First-principles data

crystal & symmetry & system & theory & result \\
\hline
CsAlSi & #129 & - & r2SCAN+rVV10 & calculated energy band gap 0.00 eV \\
Cd$_{7}$InP$_{16}$ & #1 & carriers: holes & HSE06 hybrid DFT & non-SOC HSE06 hole mass m$_{h}$ along the lowest-mass direction 0.65 m_e; HSE06 hole effective mass along the heaviest direction without SOC 5.78 m_e; assured valence-band density of states effective mass at the HSE06 level without spin–orbit interaction 1.06 m_e; N$_{v}$*K* for holes (HSE06 without SOC) 1.0; assured hole Fermi surface complexity factor (HSE06, without SOC) 1.0; smallest direct gap between the top valence band and the next lower band near the valence band maximum (HSE06, no spin-orbit coupling) 1.20 eV \\
Cs$_{2}$Ti$_{6}$O$_{6}$N$_{3}$ & #14 & - & r2SCAN meta-GGA & density 5.18 g/cm³; formation energy ΔE$_{cp}$ relative to the most competing phases 33 meV atom⁻¹; cohesive energy 6.10 eV atom⁻¹; DOS(E$_{F}$) 0.37 per eV per atom \\
Ba$_{3}$Ta$_{2}$S$_{6}$ & #6 & nonmagnetic calculation & r2SCAN+rVV10 & average volume per atom 27.9 Å^3/atom \\
Cd$_{2}$GeSiAs$_{4}$ & #121 & - & r2SCAN meta-GGA & average volume per atom 24.7 Å^3/atom \\
CaAl2ThO6 & P21/m & - & r2SCAN meta-GGA & net spin moment 0.00 μ_B/atom \\
Ag$_{2}$BeGeO$_{4}$ & #82 & - & HSE06 hybrid DFT & net spin moment 0.00 μ_B/atom \\
La$_{2}$Pd$_{5}$Si$_{2}$(103) surface & #123 & - & r2SCAN meta-GGA & vacuum work function 3.49 eV \\
V2Ru & I4/mmm & (213) surface & r2SCAN meta-GGA & surface formation energy 3.23 J m⁻² \\
Zr24Sn7RuO64 & P-43m & - & r2SCAN meta-GGA & density 6.40 g/cm³; formation energy ΔE$_{cp}$ relative to the most competing phases 59 meV atom⁻¹; cohesive energy 6.79 eV atom⁻¹ \\
Cu$_{3}$VO$_{4}$ (copper(I) vanadate) & #62 & (100)-oriented surface & r2SCAN+U & adsorption energy of H$_{2}$O at a cation site -0.52 eV; adsorption energy of NH$_{3}$ at a cation site -0.84 eV; H$_{2}$O adsorption energy minus NH$_{3}$ adsorption energy on a metal/metalloid cation 0.32 eV \\
ScFe$_{3}$Si$_{2}$(11$\bar{2}$1) surface & #191 & - & r2SCAN meta-GGA & surface formation energy 2.11 J m⁻² \\